When the reaction EtOH → OEt* + H* (by O-H scission; EtOH = ethanol) on a-Ta2O5 (4.7 OH/nm²) (1.27 nm² supercell) is calculated with r²SCAN+rVV10 (remark: one patch of a glass that a learned potential made; the slab has a lower form), the Bader partial charge on the reacting Ta atom in the transition-state structure is 3.03 e and the Bader partial charge on the reacting H atom in the transition-state structure is 0.64 e.